{"formula": "tetragonal LiBiPt2O4", "sg": "#129", "xc": "r2SCAN shifted to the HSE06 gap", "long-wavelength index of refraction": 2.93, "ε_inf": 8.57, "refractive index at a wavelength of 589 nm": 3.50, "long-wavelength birefringence": 0.140, "birefringence Δn at 589 nm": 0.437, "photon energy hν at the 1 per micron onset of direct absorption [eV]": 2.06}
{"formula": "C16H15ClN2OS", "sg": "P-1", "xc": "r2SCAN+rVV10 shifted to the HSE06 gap", "long-wavelength index of refraction": 1.81, "ε_inf": 3.27, "refractive index at a wavelength of 589 nm": 1.87, "long-wavelength birefringence": 0.261, "birefringence Δn at 589 nm": 0.295, "constringence": 18}